Computed values

RPBE-D3//r2SCAN+rVV10 run on Hf(OMe)4 adsorbed on Si(100)-(2×1), with one Cl on each dimer atom, associative (non-dissociative) adsorption at 0.85 nm⁻² (remark: not checked against measurements; counts from the monomer, though the vapour can be largely dimers; at best metastable, as a reacted form is lower in r2SCAN+rVV10) finished: adsorption energy (negative if bound) = -0.44 eV
r2SCAN+rVV10//rev-vdW-DF2 run on TaCl₃ on Al-terminated Al₃Ta(110) (remark: the same calculation in rev-vdW-DF2 missed its lab check) finished: adsorption energy (negative if bound) = -3.90 eV, formation energy (against Ta(s), HCl(g) and H2(g)) = -4.03 eV
RPBE run on NH₃ on bare NiSi(010), Miller indices referred to the Pnma cell with b as the short axis, associative (non-dissociative) adsorption at 0.89 nm⁻² (remark: not checked against measurements; the thin slab distorts; the surface is metastable, as it has a lower form) finished: adsorption energy (negative if bound) = -0.70 eV
r2SCAN+rVV10//rev-vdW-DF2 run on adsorbed HI on the Ru/Si-terminated (110) surface of CsCl-type RuSi (remark: the same calculation in rev-vdW-DF2 missed its lab check) finished: adsorption energy (negative if bound) = -0.65 eV
r2SCAN+rVV10 run on Ti(NMe2)4 adsorbed on hydroxylated monoclinic ZrO2(-111), with 4.5 bridging OH per nm², associative (non-dissociative) adsorption at 0.75 nm⁻² (remark: not checked against measurements; a bond of the surface opens) finished: adsorption energy (negative if bound) = -1.71 eV
r2SCAN+rVV10//rev-vdW-DF2 run on adsorbed SiCl₂I₂ on Si-terminated tetragonal WSi₂(112) (remark: the same calculation in rev-vdW-DF2 missed its lab check; an adsorbate has partly split) finished: adsorption energy (negative if bound) = -1.61 eV, formation energy (against HCl(g), SiH4(g), HI(g) and H2(g)) = -4.59 eV
ωB97M-V//r2SCAN+rVV10 run on SiH₄ on GaN(10-10) with every surface Ga bonded to one F and every surface N bonded to one H, associative (non-dissociative) adsorption at 1.01 nm⁻² (remark: not checked against measurements) finished: adsorption energy (negative if bound) = -0.35 eV
RPBE-D3//r2SCAN+rVV10 run on Co(acac)2 adsorbed on α-cristobalite SiO2(101) with 4.9 single silanols per nm², associative (non-dissociative) adsorption at 0.61 nm⁻² (remark: the same calculation in r2SCAN+rVV10 missed its lab check) finished: adsorption energy (negative if bound) = -1.18 eV
RPBE//rev-vdW-DF2 run on Cl(ads) on Ru(0001) predosed with Cl to 7.9 atoms per nm², simulation cell of 1.02 nm² in the surface plane (remark: the same calculation in rev-vdW-DF2 missed its lab check on clean surfaces) finished: adsorption energy (negative if bound) = -1.87 eV, change in adsorption energy from the clean surface (positive if weaker) = 1.52 eV
optB88-vdW//rev-vdW-DF2 run on Sc(N(CH3)2)3 adsorbed on Sc/Si-terminated ScSi(010) (axes c < a < b) (remark: the same calculation in rev-vdW-DF2 missed its lab check; the program warned about an electronic state) finished: adsorption energy (negative if bound) = -4.04 eV, formation energy (against Sc(s), CH4(g), NH3(g) and H2(g)) = 0.50 eV
ωB97M-V//r2SCAN+rVV10 run on SiH₄/α-Al₂O₃(1-102) (clean surface), associative (non-dissociative) adsorption at 0.82 nm⁻² (remark: not checked against measurements) finished: adsorption energy (negative if bound) = -0.81 eV
RPBE//rev-vdW-DF2 run on adsorbed MoO₂I₂ on Si-terminated tetragonal MoSi₂(112) (remark: the same calculation in rev-vdW-DF2 missed its lab check; the surface itself rearranges; some starts fell apart, so it may be short-lived) finished: adsorption energy (negative if bound) = -1.44 eV, formation energy (against Mo(s), HI(g), H2O(g) and H2(g)) = -2.27 eV
rev-vdW-DF2//r2SCAN+rVV10 run on Mo(NMe2)4 adsorbed on hydroxylated monoclinic HfO2(-111), with 2.3 terminal OH and 2.3 bridging OH per nm², associative (non-dissociative) adsorption at 0.76 nm⁻² (remark: not checked against measurements; its spin isn't that in which it was relaxed; not fully relaxed) finished: adsorption energy (negative if bound) = -1.14 eV
vdW-DF2 run on Ta(NMe2)5 adsorbed on TiN(111), with a full layer of O in the places of the next N, and H on one O in three, associative (non-dissociative) adsorption at 0.62 nm⁻² (remark: not checked against measurements; an idealized termination; at best metastable, as a reacted form is lower in r2SCAN+rVV10) finished: adsorption energy (negative if bound) = -0.84 eV
RPBE//rev-vdW-DF2 run on HF adsorbed on Mo(321) precovered with 10.8 F per nm², 1.11 nm² cell (remark: the same calculation in rev-vdW-DF2 missed its lab check on clean surfaces) finished: adsorption energy (negative if bound) = 0.01 eV
rev-vdW-DF2//r2SCAN+rVV10 run on hexafluorobutadiene adsorbed on bare Si0.5Ge0.5(100), with buckled dimers (p(2×2)), associative (non-dissociative) adsorption at 0.82 nm⁻² (remark: the same calculation in r2SCAN+rVV10 missed its lab check; one random arrangement of the alloy) finished: adsorption energy (negative if bound) = -2.20 eV